| compound | symmetry | functional | remark | energy of mixing from Ga5P4As and Ga5P4Sb in the R3m structure [meV/atom] |
|---|---|---|---|---|
| Ga10P8SbAs | Pm | LDA | doubtful: it includes the strain energy of another functional's geometry | 1.076 |